## TeAsI (P6_3mc)
MACE-MPA-0+D3(BJ) (machine-learned potential) results
shear modulus (Hill average): 12.93 GPa
Young's modulus (Hill average): 33.68 GPa
elastic constant C11: 60.93 GPa
elastic constant C12: 25.15 GPa
elastic constant C13: 13.37 GPa
elastic constant C33: 39.86 GPa

## As2S2Se (R-3m)
rVV10 results
shear modulus (Hill average): 26.34 GPa
Young's modulus (Hill average): 65.59 GPa
elastic constant C11: 109.1 GPa
elastic constant C12: 33.84 GPa
elastic constant C13: 23.04 GPa

## TaVW2 (Imm2)
MACE-MPA-0 (machine-learned potential) results
shear modulus (Hill average): 101.8 GPa
Young's modulus (Hill average): 273.3 GPa
Poisson's ratio (Hill average): 0.343
longitudinal speed of sound in a polycrystal: 5.231 km/s
transverse speed of sound in a polycrystal: 2.560 km/s
elastic Debye temperature: 339.5 K

## MgZn4Se2Te3 (I-4m2)
SevenNet-0 (machine-learned potential) results
shear modulus (Hill average): 16.99 GPa
Young's modulus (Hill average): 45.23 GPa
elastic constant C11: 71.19 GPa
elastic constant C12: 24.63 GPa
elastic constant C13: 37.85 GPa
elastic constant C33: 59.57 GPa

## Sc2In2Y3N7 (R3m)
PET-OMat-S (machine-learned potential) results
shear modulus (Hill average): 94.13 GPa
Young's modulus (Hill average): 237.0 GPa
elastic constant C11: 314.6 GPa
elastic constant C12: 100.5 GPa
elastic constant C13: 83.82 GPa
elastic constant C33: 310.2 GPa

## YScGe2 (Amm2)
SevenNet-0 (machine-learned potential) results
shear modulus (Hill average): 21.30 GPa
Young's modulus (Hill average): 58.88 GPa
Poisson's ratio (Hill average): 0.382
longitudinal speed of sound in a polycrystal: 4.521 km/s
transverse speed of sound in a polycrystal: 1.974 km/s
elastic Debye temperature: 239.8 K

## Ti2In2N (R-3m)
MACE-MPA-0 (machine-learned potential) results
shear modulus (Hill average): 56.32 GPa
Young's modulus (Hill average): 146.2 GPa
elastic constant C11: 210.6 GPa
elastic constant C12: 82.47 GPa
elastic constant C13: 58.77 GPa
elastic constant C33: 267.7 GPa

## LaAsO3 (R3m)
DFT (PBEsol) results
shear modulus (Hill average): 12.39 GPa
Young's modulus (Hill average): 34.41 GPa
elastic constant C11: 124.4 GPa
elastic constant C12: 93.73 GPa
elastic constant C13: 42.72 GPa

## Ga3AlN3Sb (R3m)
PET-OMat-S (machine-learned potential) results
remark: doubtful: the cell is unstable against strain in DFT
shear modulus (Hill average): 34.20 GPa
Young's modulus (Hill average): 91.00 GPa
elastic constant C11: 202.9 GPa
elastic constant C12: 81.47 GPa
elastic constant C13: 27.07 GPa
elastic constant C33: 151.6 GPa

## RbCrSe2 (I-4m2)
SevenNet-0 (machine-learned potential) results
remark: doubtful: it relaxed to a cell whose proportions differ from the given one's by over 8%
shear modulus (Hill average): 9.55 GPa
Young's modulus (Hill average): 24.85 GPa
elastic constant C11: 41.39 GPa
elastic constant C12: 5.30 GPa
elastic constant C13: 15.42 GPa
elastic constant C33: 32.17 GPa

## stannite Cu2CdGeS4
PET-MAD-S 1.6 (machine-learned potential) results
shear modulus (Hill average): 25.82 GPa
Young's modulus (Hill average): 69.10 GPa
elastic constant C11: 94.67 GPa
elastic constant C12: 64.90 GPa
elastic constant C13: 60.09 GPa
elastic constant C33: 83.73 GPa

## Ti4SnC2Se (P-6m2)
MACE-MPA-0 (machine-learned potential) results
shear modulus (Hill average): 106.6 GPa
Young's modulus (Hill average): 262.7 GPa
elastic constant C11: 310.6 GPa
elastic constant C12: 102.2 GPa
elastic constant C13: 88.12 GPa
elastic constant C33: 293.6 GPa